Simulation summary

With r2SCAN+rVV10, we obtain for the band of the symmetric N-H stretch of NH2 bonded to Hf (the higher in wavenumber of 2 such; one mode per cell) at the reacting site after the step N-HfCl2(NH2)* + NH3 → N-HfCl(NH2)2* + HCl (earlier: HfCl4 binds at N-H and loses Cl as HCl, then NH3 replaces the grafted group's Cl with NH2, releasing HCl) on (0001)-oriented β-Si3N4 with 6.0 NH2 and 6.0 NH surface species per nm² (1.5 nm² cell) (remark: the product may have lower forms) a mean length of the stretching bonds of 1.012 Å and a Cartesian force constant between the bond's two atoms (along the bond) of 41.7 eV/Å². Calculations on the band of the Si-O stretch of OH bonded to Si (mixed with the bend of OH bonded to Si; motion of the slab's own bonds; 5 modes per cell) at the reacting site after the step O-H* + HfCl4 → O-HfCl3* + HCl on Si(111), with one OH on each top Si atom (1.2 nm² cell) with rev-vdW-DF2 (remark: an idealized termination; the product may have lower forms) yield a mean length of the stretching bonds of 1.675 Å. With DFT-PBEsol, we obtain for the band of the symmetric Mo-O stretch of O bonded to Mo and two Sn (one mode per cell) at the reacting site after the step MoO2Cl2 → MoO2Cl* + Cl* on pristine rutile SnO2(110) surface (1.3 nm² cell) (remark: the product may have lower forms) a mean length of the stretching bonds of 1.939 Å. With r2SCAN+rVV10, we obtain for the band of the Mo-Cl stretch of Cl bonded to Co and Mo (mixed with the symmetric Co-O stretch of O bonded to two Co and Mo; 2 modes per cell) at the reacting site after the step MoO2Cl2 → MoOCl2* + O* on Co(0001) with no preadsorbed species (0.8 nm² cell) (remark: the product may have lower forms) a mean length of the stretching bonds of 2.348 Å, a Cartesian force constant between the bond's two atoms (along the bond) of 8.4 eV/Å² and a share of the named motion in the band of 44 %. Calculations on the band of the antisymmetric N-H stretch of NH2 bonded to Hf (one mode per cell) at the reacting site after the step O-HfI3* + NH3 → O-HfI2(NH2)* + HI (earlier: HfI4 binds at O-H and loses I as HI) on α-cristobalite SiO2(101) surface with 4.9 single silanol groups per nm² (1.6 nm² cell) with r2SCAN+rVV10 (remark: the product may have lower forms) yield a mean length of the stretching bonds of 1.015 Å and a Cartesian force constant between the bond's two atoms (along the bond) of 41.1 eV/Å². Calculations on the band of the antisymmetric Ga-N stretch of NH bonded to three Ga (mixed with the Ga-O stretch of OH bonded to Ga; 11 modes per cell) on GaN(10-10) surface with each top-layer Ga capped by one OH and each top-layer N by one H (1.0 nm² cell) with rev-vdW-DF2 yield a mean length of the stretching bonds of 1.951 Å. With r2SCAN+rVV10, we obtain for the band of the symmetric N-C stretch of CH3 bonded to N (one mode per cell) at the reacting site after the step SiMe3(NMe2) → SiMe3* + NMe2* on Ag(111) with no preadsorbed species (1.2 nm² cell) (remark: the product may have lower forms) a mean length of the stretching bonds of 1.457 Å and a Cartesian force constant between the bond's two atoms (along the bond) of 19.0 eV/Å². Calculations on the band of the Zn-O stretch of O bonded to Al and two Zn (2 modes per cell) at the reacting site after the step O-H* + O-AlCl2* → (O)2AlCl* + HCl (earlier: AlCl3 monomer binds at O-H and loses Cl as HCl) on amorphous InGaZnO4 with 6.9 OH per nm² (1.2 nm² cell) with r2SCAN+rVV10 (remark: one small patch, and a learned potential made the glass; other bonds also changed, which the equation doesn't show; the product may have lower forms) yield a mean length of the stretching bonds of 1.926 Å, a Cartesian force constant between the bond's two atoms (along the bond) of 8.4 eV/Å² and a share of the named motion in the band of 64 %.